DFT results

compound, symmetry, theory, result
Na2CrTi2S6, C2/m, r²SCAN, effective density of states for holes at T = 300 K 1.5e+20 cm⁻³; separation of the two highest valence bands in the VBM spin channel 0.81 eV; energy distance to the opposite-spin VBM 0.87 eV
Mn5GeBr12, C2/m, r2SCAN+U+rVV10, shortest Mn–Br bond length 2.70 Å; shortest Ge–Br bond length 2.79 Å
Sr2BiO4 (strontium bismuth oxide), Pbam, r²SCAN, 44 component of the elastic stiffness tensor in Voigt notation 57.0 GPa; 55 component of the elastic stiffness tensor in Voigt notation 40.1 GPa; 66 component of the elastic stiffness tensor in Voigt notation 50.3 GPa
Sc-Ru-Ir-Al compound Sc3Ru2IrAl3, P-62m, r²SCAN, 11 component of the elastic stiffness tensor in Voigt notation 175 GPa; 12 component of the elastic stiffness tensor in Voigt notation 110 GPa; 13 component of the elastic stiffness tensor in Voigt notation 128 GPa; 33 component of the elastic stiffness tensor in Voigt notation 153 GPa; 44 component of the elastic stiffness tensor in Voigt notation 48.4 GPa